Simulation summary

ωB97M-V//ωB97X-D3(BJ) gives gaseous SeBr(NH2) (name: amidobromoselenium) a Br 4p contribution to the orbital occupied by the extra electron in the fragmented anion of 96 % and an rms radius of the added electron's orbital after fragmentation of the anion of 1.6 Å.